DFT results

*CH4 → *CH3 + *H on the Al/Ru-terminated RuAl(110) facet by optB88-vdW//rev-vdW-DF2 (remark: the same calculation in rev-vdW-DF2 missed its lab check) → activation energy (Ea) relative to the adsorbed reactant state 0.69 eV, ETS − E(gas-phase reactant) 0.47 eV
reaction Co(Me-amd)2* → Co(Me-amd)* + Me-amd* on Si-terminated CoSi2(111) precovered with 8.1 H per nm², 1.49 nm² cell, Me-amd: N,N'-dimethylacetamidinate by r2SCAN+rVV10//rev-vdW-DF2 (remark: the same calculation in rev-vdW-DF2 missed its lab check on clean surfaces' barriers; it may split as it lands; the layer has a lower arrangement that the search missed; the saddle has no imaginary mode on a rigid slab; may be bound too weakly, as this method favours another spin) → activation energy (Ea) relative to the adsorbed reactant state 0.44 eV
acac ligand detachment from Mo(acac)3* to give Mo(acac)2* + acac* on Mo(110) with O preadsorbed at 9.1 × 10¹⁴ atoms/cm², 1.75 nm² cell, acac: acetylacetonate by r2SCAN+rVV10//rev-vdW-DF2 (remark: the same calculation in rev-vdW-DF2 missed its lab check on clean surfaces' barriers; a lower path may have been missed) → activation energy (Ea) relative to the adsorbed reactant state 0.22 eV, ETS − E(gas-phase reactant) -4.51 eV
elementary step CH2N* + * → CH2* + N* on NiAl(100) with Al termination by r2SCAN+rVV10//rev-vdW-DF2 (remark: the same calculation in rev-vdW-DF2 missed its lab check) → activation energy (Ea) relative to the adsorbed reactant state 1.34 eV
adsorbed HCOOH → adsorbed HCOO + adsorbed H on Ru(0001) bearing 3.1 Me-amd ligands per nm², 1.59 nm² cell, Me-amd: N,N'-dimethylacetamidinate by RPBE//rev-vdW-DF2 (remark: the reactant is unbound in this method, so this means little) → activation energy (Ea) relative to the adsorbed reactant state 0.56 eV
surface reaction CHNH2* → NH2* + CH* on θ-phase CuAl2(101) (Al/Cu termination) by r2SCAN+rVV10//rev-vdW-DF2 (remark: the same calculation in rev-vdW-DF2 missed its lab check) → activation energy (Ea) relative to the adsorbed reactant state 0.97 eV
the reaction H2O* → OH* + H* on Ir(111) precovered with 1.9 (EtCp) per nm², 1.61 nm² cell by optB88-vdW//rev-vdW-DF2 (remark: the same calculation in rev-vdW-DF2 missed its lab check on clean surfaces' barriers) → activation energy (Ea) relative to the adsorbed reactant state 0.76 eV, Ea,rev (from separately adsorbed products) 0.48 eV, ETS − E(gas-phase reactant) 0.22 eV
CH3CCH2* → CH2CCH2* + H* on Al/Cu-terminated η2-CuAl(001) (axes b < c < a) by rev-vdW-DF2 (remark: this method missed its lab check) → activation energy (Ea) relative to the adsorbed reactant state 0.73 eV
bond-breaking step Si3H8* → SiH3SiH2* + SiH3* on Ni/Si-terminated NiSi(111) with a pre-adsorbed iPr-dad layer of 0.6 nm⁻², 1.54 nm² cell, iPr-dad: 1,4-diisopropyl-1,4-diazabutadiene by r2SCAN+rVV10//rev-vdW-DF2 (remark: the same calculation in rev-vdW-DF2 missed its lab check on clean surfaces' barriers; an adsorbed state may be short-lived; a lower path, on which other bonds change too, may exist) → activation energy (Ea) relative to the adsorbed reactant state 0.32 eV
elementary step CHC(O)CHCO* + * → CC(O)CHCO* + H* on Rh(100) by RPBE//rev-vdW-DF2 → activation energy (Ea) relative to the adsorbed reactant state 0.53 eV
the reaction SiH2Cl2* → SiH2Cl* + Cl* on Si-terminated TaSi2(10-12) precovered with 3.9 N(CH3)2 per nm², 1.53 nm² cell by RPBE//rev-vdW-DF2 (remark: an adsorbed state may be short-lived; it may split as it lands; the layer rearranges into a higher form than its reference, and a lower one may exist; further bonds break past the saddle; the reactant is unbound in this method, so this means little) → activation energy (Ea) relative to the adsorbed reactant state 1.70 eV
the reaction CH4* → CH3* + H* on Si-terminated IrSi(011) (axes b < a < c) precovered with 8.9 CH3 per nm², 1.57 nm² cell by RPBE//rev-vdW-DF2 (remark: the layer rearranges into a lower form than its reference; the layer has a lower arrangement that the search missed; counts from the reactant's rearranged layer; the top may be too high, as its layer is in a higher form than the reactant's) → activation energy (Ea) relative to the adsorbed reactant state 2.70 eV